Formula & Case & Theory & Remark & Excess s-electron population in the atomic sphere over that of the same atom in the absence of the defect \\
\hline
low-density amorphous structure of InGaZnO$_4$ at 5.53 grams per cubic centimetre & In atom (with a share of the trapped electrons; neighbours O at 2.07, 2.22, 2.32, 2.58 and 2.60 Å; nearest metal Ga at 2.69 Å; 1.82 Å from the defect) at an O vacancy (charge 0; the missing O was bonded to 2 In and 1 Ga; nearest metals Ga at 1.2 Å, In at 1.8 Å, In at 2.6 Å, Ga at 3.3 Å and Zn at 3.6 Å) & DFT (r2SCAN) & a learned potential made the glass & 0.14 \\